Calculated properties

CdZnTe2(100) [zincblende (110)]/InGaSb2(112) [zincblende (110)] stack, lattice match 3 | r²SCAN+rVV10 | interfacial work of separation 0.98 J m-2 | shortest interatomic distance across the interface 2.61 Å | potential step due to the interface dipole 0.16 eV
RuSi(110)/Ti(0001) interface | r²SCAN+rVV10 (remark: this method failed its lab check) | interfacial work of separation 4.56 J m-2 | W_ad (capped at 2γ_metal) 4.56 J m-2 | wetting angle 26 degrees
BaSrTi2O6(100) [perovskite (110)]/AlP(110) stack | r²SCAN+rVV10 | interfacial work of separation 1.59 J m-2 | shortest interatomic distance across the interface 1.82 Å | interfacial dipole shift -2.25 eV
Cu2SnS3(010)/trigonal Si3N4(10-10) stack | r²SCAN+rVV10 | interfacial work of separation 1.66 J m-2 | shortest interatomic distance across the interface 2.04 Å | interfacial dipole shift 1.09 eV
P-3m1 SnS2(0001) on R-3m LaCuO2(01-12) | r²SCAN+rVV10 | interfacial work of separation 0.50 J m-2 | shortest interatomic distance across the interface 3.26 Å | interfacial dipole shift 1.23 eV
Sn(100) on OsB2(210) (ruthenium diboride structure) | r²SCAN+rVV10 | interfacial work of separation 1.72 J m-2 | wetting angle 0 degrees | interfacial separation 1.59 Å
P42/mnm IrO2(100) on P-4m2 Si3Ge(112) [diamond structure (110)] | r²SCAN+rVV10 (remark: this method failed a lab check: work of separation) | interfacial work of separation 3.64 J m-2
Co(0001) on HfO2(110) (polar orthorhombic hafnia structure) | r²SCAN+rVV10 (remark: this method failed a lab check: a work of adhesion's change between two substrates) | interfacial work of separation 1.75 J m-2 | W_ad (capped at 2γ_metal) 1.75 J m-2 | wetting angle 108 degrees
BAs(110)/InGaZnO4(11-20) stack | r²SCAN+rVV10 | interfacial work of separation 1.54 J m-2 | shortest interatomic distance across the interface 1.37 Å | interfacial dipole shift 0.79 eV
Fm-3m RbCl(100) on I-42d AgAlTe2(101) | r²SCAN+rVV10 | interfacial work of separation 0.29 J m-2 | shortest interatomic distance across the interface 2.25 Å | interfacial dipole shift -1.82 eV
Fm-3m Ag(111) on Fm-3m YN(100) | r²SCAN+rVV10 (remark: this method failed a lab check: work of separation) | interfacial work of separation 1.15 J m-2
P6/mmm ZrB2(10-11) on Ia-3 Gd2O3(110) | r²SCAN+rVV10 (remark: this method failed a lab check: work of separation) | interfacial work of separation 1.55 J m-2
Fm-3m HoS(100) on I-42d ZnSnAs2(100) | r²SCAN+rVV10 (remark: this method failed a lab check: work of separation) | interfacial work of separation 1.23 J m-2
Pt2Te3(0001)/TaN(10-10) [P-6m2] stack | r²SCAN+rVV10 | interfacial work of separation 0.44 J m-2 | shortest interatomic distance across the interface 3.13 Å | contact potential difference Φ(Pt2Te3) − Φ(TaN) -0.75 eV
Cmcm Sr3Sn2O7(100) on P4mm PbTiO3(100) | r²SCAN+rVV10 | interfacial work of separation 2.95 J m-2 | shortest interatomic distance across the interface 1.92 Å | interfacial dipole shift -2.21 eV
BiOCl(001)/CuScO2(11-20) stack | r²SCAN+rVV10 | interfacial work of separation 0.49 J m-2 | shortest interatomic distance across the interface 2.66 Å | interfacial dipole shift 0.44 eV